First-principles data

Crystal  Symmetry  Case  Theory  Result
(103) Ti2Os4SnGe surface  P4/mmm, #123  -  r2SCAN meta-GGA  work function 4.29 eV
(0001) InTa3Se6 surface  P-62m, #189  -  r2SCAN+rVV10  work function 4.28 eV
Pb3Te4  R-3m, #166  -  r2SCAN+rVV10  net magnetic moment 0.00 μB/atom
CsCuUTeS2  Cmcm  -  HSE06 hybrid DFT  calculated least direct gap 1.60 eV
(211) kesterite AZTS surface  -  -  r2SCAN meta-GGA  surface energy 0.52 J/m2
Hf3Zr5O15  P1, #1  neutral Zr vacancy defect  r2SCAN meta-GGA  change of the net moment by a vacancy 0.00 μB
ErWO4Cl  C2/m  -  r2SCAN meta-GGA  density 6.31 g/cm³; energy above competing phases -18 meV/atom
orthorhombic germanium(II) sulfide  -  N dopant on a S site  r2SCAN+rVV10, against HSE06's band edges  height of N's acceptor level above the valence-band top 0.24 eV; defect's deepest level, from the nearer band edge 0.24 eV
LiSn2O3(OH)3  Pmn21, #31  -  HSE06 hybrid DFT  calculated least direct gap 4.52 eV
Li2CaZrF8  I-4m2, #119  -  HSE06 hybrid DFT  calculated band gap 8.79 eV
Ta3V10S24  Cm, #8  -  a learned potential, on slabs that it relaxed and DFT didn't  mean surface energy of the equilibrium shape, from slabs that a learned potential relaxed and DFT didn't 0.62 J/m²; share of the equilibrium shape on its main form of face, from slabs that a learned potential relaxed and DFT didn't 21 %; flatness of the equilibrium shape, from slabs that a learned potential relaxed and DFT didn't 1.54; elongation of the equilibrium shape, from slabs that a learned potential relaxed and DFT didn't 1.02; sphericity of the equilibrium shape, from slabs that a learned potential relaxed and DFT didn't 0.92
tricesium bismuthide  Pm-3m, #221  -  HSE06 hybrid DFT  net magnetic moment 0.00 μB/atom